DFT results

Formula, Symmetry, System, Functional, Remark, Result
tetragonal K₄H₃F, I4/mmm, -, DFT-PBEsol, -, c13 7.77 GPa; c33 38.52 GPa; c44 11.04 GPa; isotropic Poisson ratio (VRH) 0.217; vL (polycrystal) 4.452 km s⁻¹; isotropic aggregate VS 2.675 km s⁻¹
monoclinic ScHf₃Al₈, Cm, -, DFT-r2SCAN, -, D(E) averaged from about 0.4 eV below to about 0.4 eV above EF 0.332 states/eV per atom
tetragonal LaAu₂Zn₂, I4/mmm, "neutral V(Au) center, supercell of 25 atoms", DFT-r2SCAN, -, D(E) averaged from about 0.4 eV below to about 0.4 eV above EF 0.544 states/eV per atom
tetragonal VMo₅Ge₂, P-4m2, "neutral vanadium-on-Mo antisite (next to 4 Ge, 8 Mo and 2 V), supercell of 32 atoms", BEEF-vdW, -, D(E) averaged from about 0.4 eV below to about 0.4 eV above EF 0.528 states/eV per atom
La5GdPtMg2, Amm2, -, DFT-PBEsol, -, magnetization M 0.84 μB/atom
tetragonal Au₁₄ZnIn, P4/mmm, "neutral Hᵢ center, supercell of 32 atoms", mBEEF, -, D(E) averaged from about 0.4 eV below to about 0.4 eV above EF 0.294 states/eV per atom
Pt₂In₃, -, "slab cut parallel to the (0001) plane, ~11 Å thick, outermost In replaced by Zn", DFT (LDA), -, D(E) averaged from about 0.2 eV below to about 0.2 eV above EF 0.389 states/eV per atom
monoclinic Bi₂Fe₄SO₈, Pm, short dopant–dopant distance, DFT-PBEsol, not the ground state, pairwise interaction energy ΔE_int (positive = repulsive) -0.968 eV
Ce2Si7, Cmmm, "Ga substituting for Si (4-fold site), 1 in 28", DFT-PBEsol, -, substitutional energy 0.18 eV
cubic IrGe₂, Fm-3m, "(110) surface, 4.2-Å-thick slab", DFT (LDA), -, workfunction 4.60 eV
monoclinic Cd₂SnBr₆, C2/m, "neutral V(Br) center (next to 1 Cd and 2 Sn), relative to the pure elements, supercell of 36 atoms", DFT-r2SCAN, doubtful: it includes the strain energy of another functional's geometry, formation energy E_f 2.67 eV
KZnP, -, "slab cut parallel to the (11-20) plane, ~8 Å thick, outermost K replaced by Cs", N12-SX, -, electron affinity (EA) 1.30 eV
tetragonal Cu₂CoBr₄, I-42m, "(101) surface, 14.8-Å-thick slab", DFT-PBEsol, -, electron affinity (EA) 4.95 eV
M-YTaO4, C2/c, "Bi substituting for Ta, 1 in 4", DFT-HSE06, -, unit-cell edge length a 7.052 Å; unit-cell parameter b 11.00 Å; c 5.097 Å; mean dopant-site bond length (CN = 4) 2.009 Å; relative variation of the volume per atom 1.812 %
monoclinic Ti₂Pt₃Zn, C2/m, "(100) surface, 8.2-Å-thick slab", DFT (LDA), -, magnetization M 0.01 μB/atom
orthorhombic CsLiHgSe₂, Cmme, -, r2SCAN+D3(BJ)-ATM, -, computed largest energy gap near the Fermi level 2.437 eV; computed energy of the lowest unoccupied state relative to the highest occupied state 2.437 eV
monoclinic GaAl₄P₄As, Cm, -, LAK, doubtful: it includes the strain energy of another functional's geometry, enthalpy of formation -0.69 eV atom⁻¹
monoclinic CsSc₃Cu₂Te₆, C2/m, "neutral Sc(Te) center (next to 3 Cu and 2 Sc), relative to the pure elements, supercell of 36 atoms", DFT (LDA), doubtful: it includes the strain energy of another functional's geometry, formation energy E_f 3.38 eV
orthorhombic BaMg₂S₃, Immm, "(010) surface, 10.3-Å-thick slab", HSEsol, -, computed bandgap 3.01 eV
cubic Al, P4₁32, "Ge(Al) center (site 1 of 2), 1-in-40 replacement", r2SCAN-L, doubtful, D(E) averaged from about 0.4 eV below to about 0.4 eV above EF 0.389 states/eV per atom
trigonal FeCo₈Ni₃, P-31m, "(10-10) surface, 11.1-Å-thick slab", DFT-PBEsol, -, D(E) averaged from about 0.2 eV below to about 0.2 eV above EF 1.173 states/eV per atom; spin polarization near the Fermi level -70.16 %; largest local spin magnetic moment μ_spin 2.449 μB
orthorhombic Ba₂Mg₆SiGe₂, Amm2, -, SCAN+rVV10, doubtful: it includes the strain energy of another functional's geometry, energy relative to the composition-weighted average of Ba₂Mg₆Ge₃ and Ba₂Mg₆Si₃ in their P-62m forms -0.056 meV atom⁻¹
hexagonal VFeSb, P6₃/mmc, "(11-20) surface, 8.7-Å-thick slab", DFT-r2SCAN, doubtful, workfunction 4.25 eV
trigonal Al₆AsN₅, P31m, -, DFT-PBEsol, -, vL (polycrystal) 9.055 km s⁻¹; isotropic aggregate VS 5.126 km s⁻¹; Debye temperature from elastic constants 742.5 K